orthorhombic FeNi3(100) surface [Pmmn], slab thickness = 6.0 Å by PET-OMat-S (machine-learned potential) → specific surface energy 2.08 J/m2
tetragonal BiBa4Sb(100) surface [I4mm], slab thickness = 5.3 Å by PET-MAD-S 1.6 (machine-learned potential) → specific surface energy 0.32 J/m2